1. C5H5N3O (P21/c): r²SCAN+rVV10 enthalpy of formation -0.17 eV/atom
2. Y3Rh8Sn (R3m): r²SCAN enthalpy of formation -0.64 eV/atom
3. KBaInF6 (P-31c): r²SCAN enthalpy of formation -3.29 eV/atom
4. Y2Cr2Co15 (R-3m): r²SCAN enthalpy of formation 0.01 eV/atom
5. Y8GaGe5 (I-4): r²SCAN enthalpy of formation -0.93 eV/atom
6. BaCa2PdO5 (Immm): r²SCAN enthalpy of formation -2.32 eV/atom
7. LiAcTh2N4 (Cmcm): r²SCAN enthalpy of formation -1.56 eV/atom
8. quadruple perovskite HoCu3Mn4O12: r²SCAN+U enthalpy of formation -1.87 eV/atom
9. La7ReBr12 (R-3): r²SCAN+rVV10 enthalpy of formation -1.85 eV/atom
10. Ni9Sn2Ge (P4/mmm): r²SCAN enthalpy of formation -0.16 eV/atom
11. α-BaCu4S3: r²SCAN enthalpy of formation -0.79 eV/atom
12. La3PtSe2 (Immm): r²SCAN+rVV10 enthalpy of formation -1.88 eV/atom